Computed values

When the Mg(Si)-F(i) complex in 4H-silicon carbide (on the quasi-cubic site of Si, net spin 2 μB at charge +1 and 1 μB at charge 0) is calculated with HSE (remark: the spin is unsure; such values missed their lab check), the relaxation energy in charge state +1, from the equilibrium geometry of charge state 0 is 0.34 eV, the Huang–Rhys factor in charge state +1, starting from the geometry of charge state 0 is 10, the ħΩ (charge +1, +1/0 configuration coordinate) is 26 meV, the relaxation energy in charge state 0, from the equilibrium geometry of charge state +1 is 0.41 eV, the Huang–Rhys factor in charge state 0, starting from the geometry of charge state +1 is 11 and the ħΩ (charge 0, +1/0 configuration coordinate) is 30 meV. When P(In) in cubic indium(III) phosphide [F-43m, cubic] (net spin 1 μB at charge +1 and 0 μB at charge 0, in a metastable form at charge 0) is calculated with HISS (remark: such values missed their lab check), the relaxation energy in charge state +1, from the equilibrium geometry of charge state 0 is 0.25 eV, the Huang–Rhys factor in charge state +1, starting from the geometry of charge state 0 is 17, the ħΩ (charge +1, +1/0 configuration coordinate) is 13 meV, the relaxation energy in charge state 0, from the equilibrium geometry of charge state +1 is 0.25 eV, the Huang–Rhys factor in charge state 0, starting from the geometry of charge state +1 is 16 and the ħΩ (charge 0, +1/0 configuration coordinate) is 14 meV.